Simulation summary

Calculations on HI* → H* + I* on PF$_3$-precovered Ru(0001) (2.9 PF$_3$/nm²) (1.02 nm² cell) with rev-vdW-DF2 (remark: the saddle is mainly another motion than the bond's breaking) yield a breaking I-H bond distance at the TS of 1.70 angstrom, a rigid-slab imaginary frequency at the first-order saddle point, given as a positive number of 249 1/cm, a q$_{Bader}$(ads) at the TS of 0.23 e and a zero-point energy correction to the forward activation energy of -0.03 eV.